The point defect Zn_i in 4H-silicon carbide [P63mc] (4H, q = +2) was studied in PBEsol (partly with r2SCAN force constants) + T-matrix (remark: not checked against measurements; the defect's scattering is probably a little low; a weak resonance can come from the cell's size), where its resonant phonon-scattering frequency equals 5.1 THz.